Computed values

When Tl3Bi2PuSe6 in C2/m is calculated with r2SCAN+rVV10, the number of 6d electrons per plutonium atom in filled states is 2.0, the number of 5f electrons per plutonium atom in filled states is 5.3, the normalized first moment of the occupied Pu 5f projected density of states about the VBM is -0.54 eV, the number of 4p electrons per selenium atom in filled states is 4.5 and the normalized first moment of the occupied Se 4p projected density of states about the VBM is -2.47 eV.

We ran r2SCAN on the 197Au Mössbauer spectrum of Sc₅Au₂In₄ in No. 55 and found that its nuclear quadrupole splitting of Au is 1.62 mm/s, its EFG V_zz (Au) is 15.2 ×10²¹ V/m² and its (V_xx − V_yy)/V_zz at the Au site is 0.21.

When Sc₆GaBi₂ in No. 189 is calculated with r2SCAN, the T_C is 502 K, the spin-wave stiffness is 512 meV Å² and the micromagnetic exchange stiffness is 5.6 pJ/m.

When a native Ti interstitial (Tiᵢ) in TiSn₉O₂₀ in No. 12 is calculated with r2SCAN with HSE06 band edges (remark: further charges may be stable), the E_c − ε(3+/4+) is 0.81 eV.

When YNi₃AuB in No. 191 is calculated with r2SCAN, the magnitude of the Au quadrupole coupling constant is 277 MHz, the maximum gold nuclear quadrupole resonance (NQR) frequency is 138 MHz, the EFG V_zz (B) is -0.39 ×10²¹ V/m² and the magnitude of the B quadrupole coupling constant is 0.380 MHz.

When Rb6AuI2Br3 in C2/m is calculated with r2SCAN+rVV10, the EFG V_zz (Au) is 1.70 ×10²¹ V/m², the (V_xx − V_yy)/V_zz at the Au site is 0.69, the magnitude of the Au quadrupole coupling constant is 22.5 MHz and the maximum gold nuclear quadrupole resonance (NQR) frequency is 12.1 MHz.

We ran HSE06 on a Ca vacancy (VCa) in ordered CaHf₀.₅Zr₀.₅O₃ in No. 14 (remark: further charges may be stable) and found that its ε(3+/4+) − E_v is 0.09 eV and its ε(2+/3+) − E_v is 0.46 eV.

We ran r2SCAN+rVV10 shifted to the HSE06 gap on C₁₆H₁₈O₆ in No. 2 and found that its Abbe number V_d is 8.2.

When K₃Li₂HgF₈ in No. 164 is calculated with HSE06, the computed band gap is 0.22 eV.

We ran r2SCAN+rVV10 on La₂(C₃H₂O₆)₃·6H₂O in No. 155 and found that its r.m.s. amplitude of thermal vibration of La along the c-axis at T = 298 K is 0.092 angstrom, its r.m.s. amplitude of thermal vibration of La transverse to the c-axis at T = 298 K is 0.097 angstrom, its r.m.s. amplitude of thermal vibration of H along the c-axis at T = 298 K is 0.189 angstrom, its r.m.s. amplitude of thermal vibration of H transverse to the c-axis at T = 298 K is 0.190 angstrom, its r.m.s. amplitude of thermal vibration of C along the c-axis at T = 298 K is 0.111 angstrom and its r.m.s. amplitude of thermal vibration of C transverse to the c-axis at T = 298 K is 0.113 angstrom.

We ran r2SCAN with spin–orbit coupling on Sr₂Fe₂O₅ in No. 55 and found that its orbital moment of Fe for a-axis magnetisation is 0.018 μ_B and its m_orb(Fe) for M ∥ c is 0.019 μ_B.

We ran r2SCAN on Ni3Pt in Cmmm and found that its EFG V_zz (Pt) is 3.10 ×10²¹ V/m² and its (V_xx − V_yy)/V_zz at the Pt site is 0.29.